Computed values

According to DFT (PBEsol), the band of the antisymmetric C-H stretch of CH2 bonded to two C (one mode per cell) at the reacting site before the step O-Ru(EtCp)* + N2H4 → O-Ru(NHNH2)* + EtCpH (earlier: Ru(EtCp)(dmpd) binds at O-H and loses dmpd as Hdmpd; dmpd = 2,4-dimethylpentadienyl) on (101)-oriented alpha-cristobalite SiO2 with 4.9 Q3 Si-OH surface sites per nm² (1.6 nm² supercell) (remark: not checked against measurements; another conformer than in r2SCAN+rVV10) has an infrared intensity (per cell, field normal to the surface) of 1.9 km/mol.